1. BN [P63mc], wurtzite, (0001)[2-1-10] shear, all other stress components relaxed: r²SCAN shear component of the Cauchy stress at an imposed shear strain of 21% 63.2 GPa, shear component of the Cauchy stress at an imposed shear strain of 24.5% 69.6 GPa, shear component of the Cauchy stress at an imposed shear strain of 28% 73.6 GPa, shear component of the Cauchy stress at an imposed shear strain of 28.4% 73.6 GPa
2. Ru [Fm-3m], sheared along [11-2] on the (111) plane with hydrostatic pressure held at 8 GPa, remaining stresses relaxed, stress and strain referenced to the hydrostatically compressed crystal: RPBE (remark: past the first instability in r2SCAN) shear component of the Cauchy stress at an imposed shear strain of 10.5% 15.1 GPa, shear component of the Cauchy stress at an imposed shear strain of 14% 19.1 GPa, shear component of the Cauchy stress at an imposed shear strain of 17.5% 21.8 GPa, shear component of the Cauchy stress at an imposed shear strain of 21% 23.0 GPa, shear component of the Cauchy stress at an imposed shear strain of 24.5% 22.2 GPa